First-principles data

tetragonal ZnMgO$_2$ (#115); DFT-LDA; energy of mixing from ZnO and MgO in the F-43m structure -12.40 meV/atom
monoclinic In$_2$AlSe$_2$P$_2$ (#12); SCAN (remark: doubtful: it includes the strain energy of another functional's geometry); energy of formation -0.25 eV per atom
rhombohedral LuBa$_2$SbO$_6$ (#166), at the lattice parameters of Ba$_2$LuBiO$_6$; r²SCAN; lowest optical phonon at the zone centre (negative if imaginary) 75.55 cm⁻¹; mean electronic relative permittivity 4.029; long-wavelength refractive index (mean over directions) 2.007; birefringence (extraordinary less ordinary index) -0.002
trigonal TiSn$_2$S$_3$Se$_3$ (#156), at 0.5 GPa; N12-SX; calculated band gap 0.98 eV
Ba2BiTaO6 (C2/m); r²SCAN; static permittivity 106.6
Re3FeB4 (Pm); GGA-PBEsol; bulk modulus 356 GPa
monoclinic Zn$_3$MgSe$_4$ (#6); MACE-MPA-0 (machine-learned potential); bulk modulus 53 GPa
V4Fe3Co3Al2 (I4/mmm); MACE-MPA-0 (machine-learned potential); elastic Debye temperature 440.7 K
Sc4HfTiIr6 (C2/m); GGA-PBEsol; longitudinal speed of sound in a polycrystal 4.785 km/s; transverse speed of sound in a polycrystal 2.501 km/s; elastic Debye temperature 329.6 K
trigonal Zn$_3$Mg$_3$Se$_5$Te (#156); GGA-PBEsol; hole mass (harmonic mean over directions) 0.313 m_e; shear modulus (Hill average) 18.91 GPa; Young's modulus (Hill average) 50.63 GPa; elastic constant C11 79.75 GPa; elastic constant C12 41.58 GPa
KIn4I5 (I4/m); GGA-PBEsol; elastic constant C13 3.53 GPa; elastic constant C33 43.75 GPa; elastic constant C44 2.51 GPa; Poisson's ratio (Hill average) 0.326; longitudinal speed of sound in a polycrystal 2.344 km/s; transverse speed of sound in a polycrystal 1.192 km/s
rhombohedral Cd$_5$S$_3$SeTe (#160); PET-OMat-S (machine-learned potential); lowest optical phonon at the zone centre (negative if imaginary) 23.78 cm⁻¹; mean lattice thermal conductivity at 300 K 3.077 W/(m K); lattice thermal conductivity across the c axis at 300 K 3.528 W/(m K); lattice thermal conductivity along the c axis at 300 K 2.175 W/(m K); mean lattice thermal conductivity at 300 K with a single isotope of each element 3.131 W/(m K)